Computed values

Compound  Space group  Case  Functional  Isotropic ¹³C hyperfine coupling a [MHz]  Axial ¹³C hyperfine coupling b (A∥ = a + 2b) [MHz]  Net spin on the atom (in its Voronoi cell) [electrons]  Net s spin on the atom (in its PAW sphere) [electrons]  Net p spin on the atom (in its PAW sphere) [electrons]
4H-SiC  P63mc  Mg on Si's site, 4H polytype, charge +1, spin 3/2, on the quasi-cubic site of Si, about C3v symmetry, nucleus: C with 4 Si at 1.90 to 1.92 Å, 3.15 Å from the atom with the most spin  HSE06  2.08  -0.90  0.059  0.002  0.037